Calculated properties

RPBE run on diamond-cubic Ge (space group Fd-3m), interstitial C, at the measured lattice, charge +1, C2v symmetry finished: bond length C-Ge (the shortest at the defect, 64-site cell, one k-point) = 1.864 Å